First-principles data

When V_O near the HfO2/GaN(0001) interface (4.7 Å into amorphous HfO2 from interface 2 (N face, (000-1), of GaN), site bonded to 3 Hf) is calculated with TASK (remark: one site in one model; a metastable level in HSE06; the same calculation in HSE06 missed its lab check), the ε(+1/0) − E_VBM, GaN is 2.96 eV.
We ran HSE on V_O near the SiO2/GaN(1-100) interface (1.5 Å from interface 1 in a-SiO2, coordinated by 2 Si) (remark: one site in one model; the defect moves or rebonds away from this site; this method missed its lab check) and found that its ε(+2/0) − E_VBM, GaN is 2.64 eV, its E_CBM(GaN) − ε(+2/0) is 0.58 eV, its (+2/0) charge transition level above the VBM of amorphous SiO2 is 3.58 eV and its energy from the +2/0 transition level up to the amorphous SiO2 CBM is 3.90 eV.
We ran TASK on V_O near the Al2O3/GaN(0001) interface (1.1 Å into amorphous Al2O3 from interface 2 (N face, (000-1), of GaN)) (remark: one site in one model; a nearby site is lower; a lower state of another sort isn't counted; a lower structure may be missing; the same calculation in HSE06 missed its lab check) and found that its ε(+2/+1) − E_VBM, GaN is 0.59 eV.
When interstitial H at the interfaces of Si3N4 on both polar surfaces of GaN (in the amorphous Si3N4 layer adjoining the N face of GaN, (000-1), 4.7 Å away from interface 2, the +1 charge state binding to 1 N, the -1 state to 1 Si) is calculated with HSE (remark: one site in one model; this method missed its lab check), the ε(+1/-1) − E_VBM, GaN is 3.15 eV, the E_CBM(GaN) − ε(+1/-1) is 0.06 eV, the (+1/-1) charge transition level above the VBM of amorphous Si3N4 is 2.73 eV and the energy from the +1/-1 transition level up to the amorphous Si3N4 CBM is 1.71 eV.